When Pd2AsTe in P-6m2 is calculated with DFT-PBEsol, the incompressibility is 127 GPa.
When Ga2Al4As5P in P3m1 is calculated with GW (G0W0 from HSE06), the calculated bandgap is 2.24 eV.
When Fe$_3$Zn in I4/mmm is calculated with DFT (LDA), the electronic DOS in a window of about ±0.2 eV centered on the Fermi energy is 0.935 states/eV per atom, the ⟨v$_F$⟩ is 2.467 10⁵ m/s, the spin polarisation near the Fermi level is -9.89 % and the maximum site-projected spin moment is 2.263 μ_B.
We ran DFT-r2SCAN on Pt$_2$CuAl$_4$ in R-3m and found that its V/N is 15.1 A^3/atom.
When Fe$_2$Sb$_3$ in R-3c (+1.5% (0001) biaxial strain) is calculated with r²SCAN+rVV10 (remark: doubtful), the orbital magnetic moment of the most magnetic element is 0.097 μ_B, the E(ε) − E(0) is 2.690 meV atom⁻¹ and the mean biaxial stress (tension positive) is 1.372 GPa.
When Cs2PdHg2Cl8 in C2/m is calculated with DD-r²SCANH, the calculated bandgap is 4.88 eV.
When C$_{18}$H$_{14}$O$_2$S$_2$ in P-1 is calculated with r²SCAN+D3(BJ)-ATM (remark: doubtful), the hole effective mass (harmonic mean over directions) is 1.567 m0.
We ran MACE-MPA-0 (machine-learned potential) on potassium dysprosium telluride (KDyTe2) in R-3m, rhombohedral and found that its incompressibility is 29 GPa.
When C$_7$H$_4$Cl$_2$O in P2$_1$ is calculated with r²SCAN+D4, the calculated direct band gap is 3.034 eV.
We ran BEEF-vdW on Ta$_3$C$_4$ in Immm (remark: doubtful: the cell's symmetry or starting geometry may have kept it from a lower structure) and found that its V/N is 10.5 A^3/atom.
We ran DFT-PBEsol on Nb3WPt4Si4 in Pm and found that its V/N is 14.9 A^3/atom.
We ran r²SCAN+rVV10 on ScGe2GaTe5 in P3m1 and found that its electronic DOS in a window of about ±0.2 eV centered on the Fermi energy is 0.320 states/eV per atom.